First-principles data

Al(C₂H₅)F₂ on the Al/Ir-terminated (110) surface of IrAl; rev-vdW-DF2; shortest Al–Ir bond length between adsorbate and surface 2.48 Å; minimum Al(ads)-Al(surf) bond distance 2.87 Å; shortest F–Al bond length between adsorbate and surface 1.90 Å; Al–C bond distance in the adsorbate 1.96 Å; carbon–carbon bond length in the adsorbate 1.54 Å; Al–F bond distance in the adsorbate 1.83 Å
AlH(N(CH3)3) adsorbed on Ir(111); rev-vdW-DF2 (remark: a bond is so stretched that an adsorbate may be little more than its pieces); shortest Al–Ir bond length between adsorbate and surface 2.39 Å; shortest H–Ir bond length between adsorbate and surface 1.64 Å; Al–N bond distance in the adsorbate 1.99 Å; C–N bond distance in the adsorbate 1.49 Å